Computed values

Calculations on NiPt2CoFe6 (space group P4mm) with SevenNet-l3i5 (machine-learned potential) yield an isotropic shear modulus μ (Hill approximation) of 48.17 GPa, a modulus of elasticity (Hill average) of 132.1 GPa, an elastic modulus C11 of 204.0 GPa, an elastic modulus C12 of 134.3 GPa, an elastic modulus C13 of 164.8 GPa and an elastic modulus C33 of 214.3 GPa.
Calculations on HgCs2Br (space group Cmcm) with PET-MAD-S 1.6 (machine-learned potential) yield an isotropic shear modulus μ (Hill approximation) of 4.91 GPa, a modulus of elasticity (Hill average) of 12.23 GPa, a ν_H of 0.245, a longitudinal wave velocity of the polycrystalline aggregate of 1.805 km s⁻¹, a polycrystalline transverse sound velocity of 1.049 km s⁻¹ and a Debye temperature from elastic constants of 93.54 K.
With rVV10, we obtain for ScSbS3 (space group P21/m) an isotropic shear modulus μ (Hill approximation) of 18.23 GPa, a modulus of elasticity (Hill average) of 47.15 GPa and a ν_H of 0.293.
Calculations on PbSnLa4O10 (space group P2/m) with MACE-MPA-0 (machine-learned potential) yield an isotropic shear modulus μ (Hill approximation) of 54.63 GPa, a modulus of elasticity (Hill average) of 144.1 GPa, a highest phonon frequency at q = 0 for the cell used in the calculation of 524.6 1/cm, a ΔE_mix vs. Pbam La2SnO5 and Pbam La2PbO5 of 1.725 meV per atom, a ν_H of 0.319 and a longitudinal wave velocity of the polycrystalline aggregate of 5.182 km s⁻¹.
Calculations on CoW4MoTa6 (space group Imm2) with EAM (force field) yield an isotropic shear modulus μ (Hill approximation) of 85.16 GPa, a modulus of elasticity (Hill average) of 225.3 GPa, a highest phonon frequency at q = 0 for the cell used in the calculation of 217.6 1/cm, a ΔE_mix vs. Immm Ta6Mo5Co and Immm Ta6W5Co of 1.529 meV per atom, a ν_H of 0.323 and a longitudinal wave velocity of the polycrystalline aggregate of 4.435 km s⁻¹.
With PET-OMat-S+D3(BJ) (machine-learned potential), we obtain for K2VCl3F (space group Immm) (remark: not the ground state) an isotropic shear modulus μ (Hill approximation) of 15.51 GPa, a modulus of elasticity (Hill average) of 40.08 GPa, a ν_H of 0.292, a longitudinal wave velocity of the polycrystalline aggregate of 4.549 km s⁻¹, a polycrystalline transverse sound velocity of 2.467 km s⁻¹ and a Debye temperature from elastic constants of 285.4 K.
Calculations on Cd2Ca4AsPSb2 (space group Cm) with PET-OMAD-S (machine-learned potential) yield an isotropic shear modulus μ (Hill approximation) of 21.36 GPa, a modulus of elasticity (Hill average) of 54.91 GPa, a highest phonon frequency at q = 0 for the cell used in the calculation of 254.3 1/cm, a ΔE_mix vs. Cmc21 Ca2CdAsSb and Cmc21 Ca2CdPSb of 1.126 meV per atom, a ν_H of 0.285 and a longitudinal wave velocity of the polycrystalline aggregate of 3.919 km s⁻¹.
With r2SCAN+D3(BJ), we obtain for In2TeS (space group Cm) an isotropic shear modulus μ (Hill approximation) of 13.95 GPa, a modulus of elasticity (Hill average) of 35.54 GPa and a ν_H of 0.274.
Calculations on Sn3Ge2Si7 (space group Cm) with GGA-PBEsol yield an isotropic shear modulus μ (Hill approximation) of 37.54 GPa, a modulus of elasticity (Hill average) of 95.58 GPa, a ν_H of 0.273 and a H_V (empirical estimate) of 5.669 GPa.
With PET-OMat-S (machine-learned potential), we obtain for YCuMo2O8 (space group P-1) an isotropic shear modulus μ (Hill approximation) of 42.52 GPa, a modulus of elasticity (Hill average) of 109.3 GPa, a highest phonon frequency at q = 0 for the cell used in the calculation of 815.8 1/cm, a ν_H of 0.286, a longitudinal wave velocity of the polycrystalline aggregate of 5.342 km s⁻¹ and a polycrystalline transverse sound velocity of 2.925 km s⁻¹.
Calculations on Pb2SrSe3 (space group Immm) with PET-MAD-S 1.6 (machine-learned potential) yield an isotropic shear modulus μ (Hill approximation) of 26.73 GPa, a modulus of elasticity (Hill average) of 67.76 GPa, a highest phonon frequency at q = 0 for the cell used in the calculation of 154.1 1/cm, a ν_H of 0.268, a longitudinal wave velocity of the polycrystalline aggregate of 3.513 km s⁻¹ and a polycrystalline transverse sound velocity of 1.979 km s⁻¹.
With PET-OMAD-S (machine-learned potential), we obtain for Rh3YP (space group I4mm) an isotropic shear modulus μ (Hill approximation) of 59.87 GPa, a modulus of elasticity (Hill average) of 161.3 GPa, an elastic modulus C11 of 228.6 GPa, an elastic modulus C12 of 133.6 GPa, an elastic modulus C13 of 149.8 GPa and an elastic modulus C33 of 265.1 GPa.
With PET-MAD-S 1.6 (machine-learned potential), we obtain for BaCaZn2Sn2 (space group P-3m1) (remark: doubtful: it relaxed to a cell whose proportions differ from the given one's by over 8%) an isotropic shear modulus μ (Hill approximation) of 30.05 GPa, a modulus of elasticity (Hill average) of 72.59 GPa, an elastic modulus C11 of 107.4 GPa, an elastic modulus C12 of 21.59 GPa, an elastic modulus C13 of 25.43 GPa and an elastic modulus C33 of 43.91 GPa.
With MACE-MPA-0 (machine-learned potential), we obtain for ScHfZnIn (space group P4mm) an isotropic shear modulus μ (Hill approximation) of 41.54 GPa, a modulus of elasticity (Hill average) of 107.1 GPa, an elastic modulus C11 of 131.9 GPa, an elastic modulus C12 of 48.30 GPa, an elastic modulus C13 of 74.48 GPa and an elastic modulus C33 of 105.1 GPa.
With r²SCAN, we obtain for diamond-cubic Ge an isotropic shear modulus μ (Hill approximation) of 55.20 GPa, a modulus of elasticity (Hill average) of 131.9 GPa, an elastic modulus C11 of 126.6 GPa, an elastic modulus C12 of 44.73 GPa, an elastic modulus C44 of 67.45 GPa and a ν_H of 0.195. As measured, it has a shear modulus of 54.5 GPa (isotropic aggregate from single-crystal elastic data), a Young's modulus of 132 GPa, a C11 of 128.53 GPa (single crystal, 293 K, high purity), a C12 of 49.23 GPa, a C44 of 66.66 GPa (single crystal, 298 K) and a Poisson's ratio of 0.27 (298 K).
With PET-OMAD-S (machine-learned potential), we obtain for In2TaNbN4 (space group P-6m2) an isotropic shear modulus μ (Hill approximation) of 143.8 GPa, a modulus of elasticity (Hill average) of 362.9 GPa, an elastic modulus C11 of 462.7 GPa, an elastic modulus C12 of 161.0 GPa, an elastic modulus C13 of 147.7 GPa and an elastic modulus C33 of 450.1 GPa.
Calculations on SnIr2Sc3 (space group P4/mmm) with PET-OMat-S (machine-learned potential) yield an isotropic shear modulus μ (Hill approximation) of 43.21 GPa, a modulus of elasticity (Hill average) of 113.5 GPa, an elastic modulus C11 of 191.9 GPa, an elastic modulus C12 of 53.16 GPa, an elastic modulus C13 of 72.60 GPa and an elastic modulus C33 of 137.7 GPa.
Calculations on ZrHf3Se5Te3 (space group Cm) with rev-vdW-DF2 yield an isotropic shear modulus μ (Hill approximation) of 20.42 GPa, a modulus of elasticity (Hill average) of 49.80 GPa and a ν_H of 0.220.
Calculations on TiGeO4 (space group I41/a) with GGA-PBEsol yield an isotropic shear modulus μ (Hill approximation) of 58.91 GPa, a modulus of elasticity (Hill average) of 161.9 GPa, an elastic modulus C11 of 465.9 GPa, an elastic modulus C12 of 176.3 GPa, an elastic modulus C13 of 123.0 GPa and an elastic modulus C33 of 258.8 GPa.
With MACE-MPA-0 (machine-learned potential), we obtain for NiCo3V2 (space group C2) an isotropic shear modulus μ (Hill approximation) of 76.42 GPa, a modulus of elasticity (Hill average) of 204.7 GPa, a highest phonon frequency at q = 0 for the cell used in the calculation of 254.9 1/cm, a ΔE_mix vs. Immm VNi2 and Immm VCo2 of 14.69 meV per atom, a ν_H of 0.340 and a longitudinal wave velocity of the polycrystalline aggregate of 6.180 km s⁻¹.
With MEAM (force field), we obtain for PtNi8 (space group I4/mmm) an isotropic shear modulus μ (Hill approximation) of 84.80 GPa, a modulus of elasticity (Hill average) of 222.2 GPa, an elastic modulus C11 of 314.6 GPa, an elastic modulus C12 of 107.7 GPa, an elastic modulus C13 of 163.9 GPa and an elastic modulus C33 of 252.3 GPa.
With EAM (force field), we obtain for Pd2Co3Fe (space group P3m1) an isotropic shear modulus μ (Hill approximation) of 52.01 GPa, a modulus of elasticity (Hill average) of 141.4 GPa, an elastic modulus C11 of 249.9 GPa, an elastic modulus C12 of 155.4 GPa, an elastic modulus C13 of 110.8 GPa and an elastic modulus C33 of 252.1 GPa.
With PET-OMAD-S (machine-learned potential), we obtain for ZnPd2Mg6 (space group P-3m1) an isotropic shear modulus μ (Hill approximation) of 23.35 GPa, a modulus of elasticity (Hill average) of 62.40 GPa, an elastic modulus C11 of 118.2 GPa, an elastic modulus C12 of 52.73 GPa, an elastic modulus C13 of 28.57 GPa and an elastic modulus C33 of 117.2 GPa.
With PET-OMat-S (machine-learned potential), we obtain for Bi2Ca3NaH (space group Immm) an isotropic shear modulus μ (Hill approximation) of 24.24 GPa, a modulus of elasticity (Hill average) of 58.41 GPa, a ν_H of 0.205, a longitudinal wave velocity of the polycrystalline aggregate of 3.650 km s⁻¹, a polycrystalline transverse sound velocity of 2.224 km s⁻¹ and a Debye temperature from elastic constants of 243.1 K.
With HSE, we obtain for Ga3In3AsP5 (space group Pm) an isotropic shear modulus μ (Hill approximation) of 32.52 GPa, a modulus of elasticity (Hill average) of 84.28 GPa, a ΔE_mix vs. Cmmm InGaP2 and Cmmm InGaAs2 of 2.060 meV per atom, a ν_H of 0.296, a H_V (empirical estimate) of 4.911 GPa and a longitudinal wave velocity of the polycrystalline aggregate of 5.043 km s⁻¹.
Calculations on RuPt4Pd (space group P4/mmm) with PET-OMat-S (machine-learned potential) yield an isotropic shear modulus μ (Hill approximation) of 81.63 GPa, a modulus of elasticity (Hill average) of 219.3 GPa, an elastic modulus C11 of 367.8 GPa, an elastic modulus C12 of 154.2 GPa, an elastic modulus C13 of 187.5 GPa and an elastic modulus C33 of 306.5 GPa.
With r²SCAN, we obtain for Ga12Sn3Sb6Te2S (space group Fmm2) an isotropic shear modulus μ (Hill approximation) of 29.32 GPa, a modulus of elasticity (Hill average) of 73.02 GPa, a highest phonon frequency at q = 0 for the cell used in the calculation of 242.5 1/cm, a ΔE_mix vs. Fmm2 Ga4SnSb2Te and Fmm2 Ga4SnSb2S of 2.629 meV per atom, a ν_H of 0.245 and a longitudinal wave velocity of the polycrystalline aggregate of 4.035 km s⁻¹.
Calculations on AlZnCuCa (space group R3m) with PET-OMAD-S (machine-learned potential) yield an isotropic shear modulus μ (Hill approximation) of 33.46 GPa, a modulus of elasticity (Hill average) of 82.86 GPa, an elastic modulus C11 of 147.2 GPa, an elastic modulus C12 of 43.09 GPa, an elastic modulus C13 of 17.67 GPa and an elastic modulus C33 of 67.37 GPa.
Calculations on Ga10Rh3IrBa2 (space group Cm) with MACE-MPA-0 (machine-learned potential) yield an isotropic shear modulus μ (Hill approximation) of 26.23 GPa, a modulus of elasticity (Hill average) of 66.98 GPa, a highest phonon frequency at q = 0 for the cell used in the calculation of 304.9 1/cm, a ΔE_mix vs. Immm BaIr2Ga5 and Immm BaRh2Ga5 of 1.466 meV per atom, a ν_H of 0.277 and a longitudinal wave velocity of the polycrystalline aggregate of 3.364 km s⁻¹.
With SevenNet-l3i5 (machine-learned potential), we obtain for La4PSeS2 (space group I-4m2) an isotropic shear modulus μ (Hill approximation) of 32.71 GPa, a modulus of elasticity (Hill average) of 85.60 GPa, a highest phonon frequency at q = 0 for the cell used in the calculation of 251.9 1/cm, a ΔE_mix vs. I4/mmm La4PSe3 and I4/mmm La4PS3 of 10.25 meV per atom, a ν_H of 0.308 and a longitudinal wave velocity of the polycrystalline aggregate of 4.570 km s⁻¹.
Calculations on Cr9WMo3 (space group R3m) with PET-OMat-S (machine-learned potential) yield an isotropic shear modulus μ (Hill approximation) of 64.21 GPa, a modulus of elasticity (Hill average) of 176.3 GPa, a highest phonon frequency at q = 0 for the cell used in the calculation of 384.3 1/cm, a ΔE_mix vs. R-3m W4Cr9 and R-3m Mo4Cr9 of 1.030 meV per atom, a ν_H of 0.373 and a longitudinal wave velocity of the polycrystalline aggregate of 5.867 km s⁻¹.
Calculations on SnFe2PbO6 (space group Pmn21) with SevenNet-l3i5 (machine-learned potential) (remark: not the ground state) yield an isotropic shear modulus μ (Hill approximation) of 59.92 GPa, a modulus of elasticity (Hill average) of 158.1 GPa, a ν_H of 0.319, a longitudinal wave velocity of the polycrystalline aggregate of 5.541 km s⁻¹, a polycrystalline transverse sound velocity of 2.855 km s⁻¹ and a Debye temperature from elastic constants of 415.1 K.